We ran HSE06 hybrid DFT on tetragonal Cu3Ti2 (P4/nmm) (+2.4% isotropic strain within the (001) plane) and found that its magnetic moment per atom is 0.1 Bohr magnetons per atom.